First-principles data

1. SrAuO2 (space group P4/mmm): GGA-PBEsol K0 112 GPa
2. Al7 As4 P2 Sb1 (space group R3m, No. 160): r²SCAN+D3(BJ) formation energy per atom -0.6 eV/atom
3. Cd1 Pb2 Se1 Te2 (space group Imm2, No. 44): LDA formation energy per atom -0.4 eV/atom
4. HfZr2TiO8 (space group Pm): PBEsol+DMFT theoretical band-gap energy 5.0 eV
5. intermetallic YPdIn (space group P6̄2m, No. 189): GGA-PBEsol formation energy per atom -0.9 eV/atom
6. Ba1 La1 O6 Sr1 Ta1 (space group R3, No. 146): MACE-MPA-0 (machine-learned potential) formation energy per atom -3.3 eV/atom
7. Cd1 Cu2 Se4 Si1 (space group Pmn2₁, No. 31), +1% [100] uniaxial strain: GGA-PBEsol volume per atom 22 Å^3/atom
8. Nb4Pt (space group R-3m): GGA-PBEsol K0 208 GPa